{"formula": "Nb4ZnAlC2", "sg": "P-6m2", "xc": "SevenNet-0 (machine-learned potential)", "bulk elastic modulus [GPa]": 145}
{"formula": "Mn2FeSn", "sg": "P4/mmm", "xc": "GGA-PBEsol", "bulk elastic modulus [GPa]": 168}
{"formula": "La2Rh", "sg": "R-3m", "xc": "PET-OMat-S (machine-learned potential)", "bulk elastic modulus [GPa]": 20}
{"formula": "Ta2Mn", "sg": "I4/mcm", "xc": "MACE-MPA-0 (machine-learned potential)", "bulk elastic modulus [GPa]": 263}
{"formula": "NiAg3", "sg": "Pmmm", "xc": "HSE", "bulk elastic modulus [GPa]": 106}
{"formula": "AgCu", "sg": "P4/mmm", "xc": "PET-OMAD-S (machine-learned potential)", "bulk elastic modulus [GPa]": 131}
{"formula": "strontium hexafluorozirconate (SrZrF6)", "sg": "Fm-3m", "xc": "HSE", "bulk elastic modulus [GPa]": 50}
{"formula": "LuAuO2", "sg": "P63/mmc", "xc": "MACE-MPA-0 (machine-learned potential)", "bulk elastic modulus [GPa]": 132}
{"formula": "La3CaMg2", "sg": "P4/mmm", "xc": "GGA-PBEsol", "bulk elastic modulus [GPa]": 30}
{"formula": "ZnAlCl4", "sg": "P-1", "xc": "SevenNet-l3i5+D3(BJ) (machine-learned potential)", "bulk elastic modulus [GPa]": 11}
{"formula": "YAgCu", "sg": "I4mm", "xc": "PET-OMAD-S (machine-learned potential)", "bulk elastic modulus [GPa]": 86}
{"formula": "Ni2AuSn", "sg": "Fm-3m", "xc": "GGA-PBEsol", "bulk elastic modulus [GPa]": 173}
{"formula": "CdPtNiPb", "sg": "F-43m", "xc": "GGA-PBEsol", "bulk elastic modulus [GPa]": 128}
{"formula": "Na2Li2SSe", "sg": "P4mm", "xc": "PET-OMat-S (machine-learned potential)", "bulk elastic modulus [GPa]": 32}
{"formula": "ZrAgGa2", "sg": "P4/mmm", "xc": "HSE", "bulk elastic modulus [GPa]": 110}
{"formula": "PoGa2Se4", "sg": "I4/m", "xc": "GGA-PBEsol", "bulk elastic modulus [GPa]": 22}